Computed values

near-interfacial V_O defect containing 2 added F atoms, a-SiO2 on a-InGaZnO4, 0.3 Å into the amorphous SiO2 from interface 1 by HSE06 (remark: one site in one model; a nearby site is lower; a lower state of another sort isn't counted; not checked against measurements) -> binding energy (positive if bound) relative to 2 separate atoms of interstitial F 3.8 Å into the amorphous SiO2 (Fermi level at mid-gap of amorphous InGaZnO4) 3.85 eV, binding energy (positive if bound) relative to 2 separate atoms of interstitial F 3.8 Å into the amorphous SiO2 (Fermi level at the CBM of amorphous InGaZnO4) 3.85 eV